Relaxed structures from a DFT study of the reaction Ti(N(CH3)2)2Cl2* → Ti(N(CH3)2)Cl2* + N(CH3)2* on Al-terminated γ-TiAl(110) precovered with 6.6 H per nm²

They can include metastable forms and reference structures, such as a clean host or a free molecule. Learned potentials proposed many of the starting structures, and made any amorphous part.

A slab (Al48H9Ti36), relaxed in rev-vdW-DF2 with the first 48 atoms held:
93
Lattice="12.1905 0 0 -4.0635 11.2331 0 0 0 25" pbc="T T F"
Al 0 1.404 6
Al 4.064 1.404 6
Al 8.127 1.404 6
Al 0 4.212 6
Al 4.064 4.212 6
Al 8.127 4.212 6
Al 0 7.021 6
Al 4.064 7.021 6
Al 8.127 7.021 6
Al 0 9.829 6
Al 4.064 9.829 6
Al 8.127 9.829 6
Ti 2.032 0 7.404
Ti 6.095 0 7.404
Ti 10.159 0 7.404
Ti 2.032 2.808 7.404
Ti 6.095 2.808 7.404
Ti 10.159 2.808 7.404
Ti -2.032 5.617 7.404
Ti 2.032 5.617 7.404
Ti 6.095 5.617 7.404
Ti -2.032 8.425 7.404
Ti 2.032 8.425 7.404
Ti 6.095 8.425 7.404
Al 0 1.404 8.808
Al 4.064 1.404 8.808
Al 8.127 1.404 8.808
Al 0 4.212 8.808
Al 4.064 4.212 8.808
Al 8.127 4.212 8.808
Al 0 7.021 8.808
Al 4.064 7.021 8.808
Al 8.127 7.021 8.808
Al 0 9.829 8.808
Al 4.064 9.829 8.808
Al 8.127 9.829 8.808
Ti 2.032 0 10.212
Ti 6.095 0 10.212
Ti 10.159 0 10.212
Ti 2.032 2.808 10.212
Ti 6.095 2.808 10.212
Ti 10.159 2.808 10.212
Ti -2.032 5.617 10.212
Ti 2.032 5.617 10.212
Ti 6.095 5.617 10.212
Ti -2.032 8.425 10.212
Ti 2.032 8.425 10.212
Ti 6.095 8.425 10.212
Al -0.009 1.377 11.616
Al 4.075 1.444 11.619
Al 8.121 1.39 11.597
Al -0.038 4.193 11.601
Al 4.065 4.228 11.649
Al 8.161 4.217 11.598
Al -0.024 7.023 11.598
Al 4.056 6.994 11.641
Al 8.157 7.049 11.613
Al 0.032 9.848 11.602
Al 4.028 9.797 11.616
Al 8.129 9.836 11.629
Ti 10.14 2.723 13.043
Ti -2.028 5.632 13.02
Ti -1.959 8.51 13.043
Ti 2.118 0.043 13.054
Ti 6.107 0.042 13.059
Ti 1.966 2.816 13.068
Ti 6.201 2.854 13.065
Ti 1.886 5.584 13.079
Ti 6.23 5.634 13.088
Ti 1.964 8.361 13.062
Ti 6.083 8.401 13.072
Ti 6.019 11.171 13.059
Al -0.049 1.326 14.326
H 9.978 1.337 14.335
Al 4.077 1.512 14.323
H 6.036 1.451 14.338
Al 4.065 4.248 14.293
Al 4.035 6.936 14.297
H -1.729 9.893 14.347
Al 8.149 9.855 14.295
H 1.858 1.415 14.355
Al 8.102 1.376 14.36
Al -0.214 4.166 14.382
H 1.612 4.186 14.365
H 6.495 4.234 14.368
Al 8.328 4.211 14.385
Al -0.169 7.03 14.388
H 1.675 6.982 14.362
H 6.48 7.038 14.373
Al 8.322 7.096 14.367
Al 3.897 9.754 14.367
H 5.743 9.786 14.359
Al 0.13 9.876 14.378
